First-principles data

formula	case	theory	result
second transition state in the aqueous oxidation of the Si-H bond of Si(SiH3)(SnH3)(OH)-H (a cluster model of SiGeSn) by HO2⁻	3 further explicit waters, etchant at 1 mol/L, multistep oxidation; at this point: H-O forms, Si-H breaks, O-O breaks and 2 H transfers	B3LYP-D4/C-PCM	Si(central)–H(leaving) bond length 1.586 Å; abs(ν_imag) 636 cm^-1
oxidative addition RhCl(PF3)2(g) + SiH2Cl2(g) → RhH(SiHCl2)Cl(PF3)2(g)	-	ωB97X-D3(BJ)	r(Si···H) in the product (cleaved bond) 2.05 Å; MBO(Si···H) for the cleaved bond in the product 0.21; length of the newly formed Rh–Si bond in the product 2.26 Å; Mayer's bond order for the new rhodium-silicon bond in the reaction product 0.99; length of the newly formed Rh–H bond in the product 1.56 Å; Mayer's bond order for the new rhodium-hydrogen bond in the reaction product 0.73
second transition state in the aqueous cleavage of the Si-H bond of Si(SiH3)2(OH)-H (a cluster model of silicon) by F⁻	3 further explicit waters, etchant at 1 mol/L, associative path; at this point: Si-H breaks and 2 H transfers	B3LYP-D4/C-PCM	Si(central)–H(leaving) bond length 2.108 Å; abs(ν_imag) 887 cm^-1
the second transition state in the aqueous oxidation of the Si-H bond of Si(GeH3)(SiH3)(OH)-H (a cluster model of SiGe) by peracetic acid	3 further explicit waters, etchant at 1 mol/L, multistep oxidation; at this point: 2 H transfers	B3LYP-D4/C-PCM	Si(central)–H(leaving) bond length 1.489 Å; abs(ν_imag) 527 cm^-1
gaseous SiH2I⁺	singlet, cation of: iodosilyl radical	ωB97X-D3(BJ)	central atom–ligand distance d(Si–H) 1.468 Å; Si–I distance 2.289 Å; θ(H–Si–H) 120 degrees; θ(H–Si–I) 120 degrees
first transition state in the aqueous cleavage of the Si-H bond of Si(OSiH3)3-H (a cluster model of silicon's native oxide) by HF with HCl	3 further explicit waters, etchant at 1 mol/L, its parts already together, associative path; at this point: Si-F forms and 3 H transfers	B3LYP-D4/C-PCM	Si(central)–H(leaving) bond length 1.459 Å; abs(ν_imag) 216 cm^-1; forming Si–F bond distance 2.187 Å; ∠(forming bond, bond to LG) 78 degrees
the reactant complex of the gas-phase oxidative addition CuI + SiH2Cl2 → CuH(SiHCl2)I	singlet	ωB97X-D3(BJ)	distance between the Si and H atoms whose bond is broken in the reaction 1.47 Å; Mayer bond order for the silicon–hydrogen bond that undergoes cleavage in the reaction 0.95; d(Cu–Si) for the bond formed by the reaction 2.89 Å; Mayer bond order of the Cu–Si bond formed in the reaction 0.09; d(Cu–H) for the bond formed by the reaction 3.03 Å; Mayer bond order of the Cu–H bond formed in the reaction 0.00
gaseous SiH3I	-	PBE0-D3(BJ)	d_Si-H (central atom-ligand bond) 1.480 Å; d_Si-I (central atom-ligand bond) 2.440 Å; IAO charge on the central Si 0.50 e; net Bader charge on the Si center 2.59 e
the first transition state in the aqueous cleavage of the Si-H bond of Si(OH)F2-H by water	3 further explicit waters, in pure water, associative path; at this point: Si-O forms	B3LYP-D4/C-PCM	Si(central)–H(leaving) bond length 1.460 Å; abs(ν_imag) 100 cm^-1; forming Si–O bond distance 2.300 Å; ∠(forming bond, bond to LG) 77 degrees
intermediate in the aqueous oxidation of the Si-H bond of Si(SiH3)(OH)2-H (a cluster model of silicon) by HO2⁻	3 further explicit waters, etchant at 1 mol/L, multistep oxidation; at this point: adduct	B3LYP-D4/C-PCM	Si(central)–H(leaving) bond length 1.544 Å
the second transition state in the aqueous cleavage of the Si-H bond of SiH(SiH3)2-H (a cluster model of silicon) by F⁻	2 further explicit waters, etchant at 1 mol/L, associative path; at this point: Si-H breaks and H transfer	B3LYP-D4/C-PCM	Si(central)–H(leaving) bond length 2.264 Å; abs(ν_imag) 183 cm^-1
first transition state in the aqueous cleavage of the Si-H bond of SiH2(GeH3)-H (a cluster model of SiGe) by HF	3 further explicit waters, etchant at 1 mol/L, associative path; at this point: Si-F forms and 2 H transfers	B3LYP-D4/C-PCM	Si(central)–H(leaving) bond length 1.492 Å; abs(ν_imag) 435 cm^-1; forming Si–F bond distance 1.898 Å; ∠(forming bond, bond to LG) 87 degrees